PBEsol on rescaled r2SCAN geometries run on one additional S atom incorporated in an amorphous TiSi matrix, in one cell, at the highest saddle of the easiest endless path, with nearby atoms Ti 2.16, Si 2.33, Ti 2.42, Si 2.43, Ti 2.45 Å away, without zero-point energy (remark: not checked against measurements; a site's energy may be too low, if the glass itself settled; a most stable site has a host atom moved to another place, and a lower one may have been missed; for H in metallic glasses such barriers are mostly above the measured ones; a learned potential made the glass) finished: activation energy for diffusion = 2.67 eV
r2SCAN meta-GGA run on one additional O atom incorporated in an amorphous Ti₃₅Si₂₂N₄₃ matrix, ensemble average over cells, no zero-point contribution (remark: not checked against measurements; a most stable site has a host atom moved to another place, and a lower one may have been missed; a site's energy may be too low, if the glass itself settled; a cell of the glass isn't fully settled; the settled glass's own saddles weren't calculated, which makes the barrier unsure; for H in metallic glasses such barriers are mostly above the measured ones; a learned potential made the glass) finished: activation energy for diffusion = 2.42 eV